* reactant complex (RC) of Rh(Me-amd)(CO)2 + HI → RhH(Me-amd)I(CO)2, a gas-phase oxidative addition, singlet; Me-amd: N,N'-dimethylacetamidinate: PW6B95-D3(BJ)//ωB97X-D3(BJ) (remark: not checked against measurements) 298 K enthalpy referenced to the isolated reactants -35.7 kJ/mol
* OH-terminated α-cristobalite SiO2(101) with 4.9 single Si-OH groups per nm², band of the bend of CH bonded to two C and Hf (mixed with the C-C stretch of CH bonded to two C and Hf; the highest in wavenumber of 6 such; 4 modes per cell) at the reacting site after the step O-H* + HfCp2Me2 → O-Hf(C5H5)2Me* + CH4, simulation cell of 1.6 nm²: r2SCAN+rVV10 (remark: such values missed their lab check in r2SCAN+rVV10; the product may have lower forms) intensity-weighted band centre (harmonic) 1465 cm-1, harmonic vibrational frequency upon H-to-D isotopic substitution 1351 cm-1
* A-type La2O3, complex of substitutional N on the O site and substitutional N on the O site, charge +4, at a 4-fold site of O, Ci but nearly C2h symmetry, local vibrational mode: the only one, mainly a stretch of N-N: DFT-r2SCAN (remark: its lab check passed, but had no case like this) vibrational frequency in the harmonic approximation 2251 cm-1, harmonic frequency with ¹⁵N substituted for ¹⁴N at both N atoms of the defect 2175 cm-1
* gaseous GeI4, name: germanium tetraiodide: G0W0@ωB97X-D3(BJ)//ωB97X-D3(BJ) (remark: not checked against measurements) binding energy of the occupied level numbered 6 from the HOMO, degenerate sets counted once 21.4 eV, binding energy of the occupied level numbered 7 from the HOMO, degenerate sets counted once 22.8 eV
* initially bare tetragonal SrTiO3(001), SrO-ended, after adsorbing 0.8 HCl per nm², reaction HCl(g) → HCl(surface, split or whole), 1.21 nm² cell: rev-vdW-DF2//r2SCAN+rVV10 (remark: not checked against measurements) avg. reaction energy, zero to current coverage -2.48 eV
* clean InP(110) slab, S atom (bonded to 2 H, and to In of the surface) of intact adsorbed H2S, surface concentration Γ = 0.68 nm⁻²: PBEsol ΔSCF on r2SCAN+rVV10 geometries (remark: not checked against measurements) S 2p3/2 chemical shift referenced to the sulfur atom bonded to 2 H in the free H2S molecule -1.91 eV
* clean α-Al2O3(0001), surface Al atom (bonded to 3 O, and to S of the adsorbate; 0.5 Å above the adsorbate-free surface's top heavy atom) beside intact adsorbed COS, surface concentration Γ = 0.73 nm⁻²: r2SCAN+rVV10 smallest bond length d(Al–O) 1.70 Å, largest bonded Al–O distance 1.90 Å, Al–S(ads) bond length 2.29 Å
* bare Ru(0001) surface, ordered monolayer of the carboxylic acid C19H38O2 (R-COOH → RCOO* + ½ H2, R = octadecyl), 5.29 molecules per square nanometre, with 1 in the computational cell: r2SCAN+rVV10 on rev-vdW-DF2 geometries (remark: this kind of calculation missed its lab check; such changes were mostly too negative) work function change upon coating -1.82 eV